Calculated properties

r2SCAN+U gives Cu2MnF8 [I-42m] a formation energy of -2.04 eV atom⁻¹.